DFT results

orthorhombic hafnium disilicide (010) grown on tetragonal copper zinc germanium selenide (001) by r²SCAN+rVV10 (remark: this method failed a lab check: work of separation) → work of separation 1.89 J/m²
orthorhombic palladium diselenide (001) grown on zinc-blende aluminum antimonide (110) by r²SCAN+rVV10 → work of separation 0.380 J/m², shortest distance across 2.49 Å, interface dipole 0.342 eV